Calculated properties

Task: estimate the PBEsol result for HfTiN2 [C2/m] (C2/m order).
Answer: cell volume per atom 10 Å^3/atom

Task: estimate the r2SCAN result for TaNb<sub>2</sub>N<sub>3</sub> [P-6m2, #187].
Answer: a-axis length 2.949 Å, unit-cell edge length c 8.645 Å, density ρ 10.43 g/cm³, mean nearest-neighbour (NN) spacing 2.227 Å, minimum distance from N to its nearest neighbors 2.225 Å and first-shell N bond distance (max.) 2.237 Å

Task: estimate the MACE-MPA-0 (machine-learned potential) result for Ca<sub>2</sub>CoAg [P4/mmm, #123] (-1% biaxial strain in the (001) plane).
Answer: E<sub>strain</sub> 0.893 meV/atom and average in-plane stress (tensile positive) -0.638 GPa

Q: What does LDA (VWN) give for 3C-GeC?
A: The computed direct band gap is 3.317 eV.